Formula	Symmetry	System	Functional	Remark	Result
zinc-blende Si0.5Ge0.5	F-43m	Hg_{Si} center, ordered phase of the alloy, minimum-energy defect configuration at each q	HSE	the spin is unsure; not checked against measurements	Ω_rel at q = 0 11.3 Å³; rate of change of formation energy with (001) in-plane biaxial tensile strain at charge 0 -78 meV/%; minimum ∂E_form/∂ε over orientations, uniaxial tension along [110] with lateral relaxation, charge state 0 -65 meV/%; maximum ∂E_form/∂ε over orientations, uniaxial tension along [110] with lateral relaxation, charge state 0 -9 meV/%
Si	-	interstitial vanadium, lowest-energy configuration for each charge state	HSE	the spin is unsure	Ω_rel at q = 0 4.4 Å³; rate of change of formation energy with (001) in-plane biaxial tensile strain at charge 0 -34 meV/%; strain coefficient of the formation energy for uniaxial stress along [110], tension positive, charge state q = 0 -16 meV/%
quartz (SiO2)	P3221	Sb_{Si} center, lowest-energy configuration for each charge state	r²SCAN	not checked against measurements	defect relaxation volume in charge state +1 at EF = E_VBM 3.7 Å³; trace of the relaxation volume tensor for q = +1, EF at the CBM 18.7 Å³; slope of defect formation energy vs. (001) biaxial tensile strain, charge state +1, Fermi level at VBM -3 meV/%; strain derivative of the defect formation energy for uniaxial stress along [100] (tensile strain positive), charge state +1, EF at the VBM, minimum over defect orientations -12 meV/%; maximum strain derivative of the defect formation energy over orientations, uniaxial tension along [100], charge state +1, Fermi level at the VBM 20 meV/%
bixbyite In2O3	Ia-3	Hg on In's site, in its lowest form at each charge	DD-r²SCAN	not checked against measurements	defect relaxation volume in charge state +1 at EF = E_VBM 3.5 Å³; trace of the relaxation volume tensor for q = +1, EF at the CBM 9.2 Å³; biaxial strain coefficient of the defect formation energy ((001) plane, tensile positive), lowest value over all orientations, charge state +1, Fermi energy at the valence-band edge -63 meV/%; (dE_f/dε_∥)_max over orientations, (001) biaxial strain, tension positive, q = +1, EF = E_VBM -25 meV/%; strain derivative of the defect formation energy for uniaxial stress along [110] (tensile strain positive), charge state +1, EF at the VBM, minimum over defect orientations -79 meV/%; maximum strain derivative of the defect formation energy over orientations, uniaxial tension along [110], charge state +1, Fermi level at the VBM 61 meV/%